formula; symmetry; case; functional; remark; N(E) within ~0.2 eV of E_F [states/eV per atom]
(10-10)-oriented HfNb2Zr3C3N3 surface; P31m; 14.3-Å-thick slab; DFT (PBE); -; 0.388
PdSn4; -; (110) film, thickness ~8 Å, Pb replacing the outermost Sn atoms; BLYP; -; 0.446
CoWP; Pnma; (001) surface, 13.5 Å film; DFT (PBEsol); -; 0.690
ordered TiGa0.5Al0.5; P4/mmm; -; DFT (PBE); -; 0.813
hcp metallic rhodium; -; -; DFT (PBE); -; 1.758
(1 1 1)-oriented L12 TaCo3 surface; -; 6.2-Å-thick slab; DFT (LDA); -; 1.827
(1 0 0)-oriented Ru3Pt surface; Imm2; 4.1-Å-thick slab; DFT (PBE); -; 1.583
SrCu2Sb2; P4/nmm; -; PBEsol+D3(BJ); -; 0.306
(1 1 0)-oriented ordered Zr0.5Ti0.5N surface; P4/mmm; 4.5-Å-thick slab; DFT (PBEsol); -; 0.564
rock-salt ZrN; Fm-3m; (001) surface, 11.4 Å film; DFT (PBEsol); -; 0.339
(11-20)-oriented HfMoN2 surface; P-6m2; 5.9-Å-thick slab; vdW-DF-C09; -; 0.904
ThCd2; P6/mmm; (11-20) surface, 15.1 Å film; r2SCAN+SOC; doubtful; 0.927